Calculated properties

B3LYP-D4/C-PCM with no outer waters predicts that [Mo(C5H7O2)(H2O)4]²⁺ in aqueous solution (octahedral, quartet, ligand bound by 2 carbonyl O; ligand, in any protonation state: acetylacetonate) has a harmonic wavenumber of the highest-frequency mode of 3800 1/cm.
B3LYP-D4/C-PCM with no outer waters predicts that [Y(C2H3O2)2(H2O)5]+ in water (tricapped trigonal prismatic, singlet, ligand bound by 4 carboxyl O; ligand, in any protonation state: acetate) has a harmonic wavenumber of the highest-frequency mode of 3836 1/cm.
B3LYP-D4/C-PCM with no outer waters gives [Ir(C2H3N3)(OH)(H2O)4]²⁺ in aqueous solution (octahedral, singlet, ligand bound by 1 ring N, protonated at ring N; ligand, in any protonation state: 1,2,4-triazole) a harmonic wavenumber of the highest-frequency mode of 3785 1/cm.
B3LYP-D4/C-PCM with no outer waters gives [Sr(NH2OH)(OH)(H2O)6]+ in water (dodecahedral, singlet, ligand bound by 1 amine N, protonated at O on N; ligand, in any protonation state: hydroxylamine) a harmonic wavenumber of the highest-frequency mode of 3854 1/cm.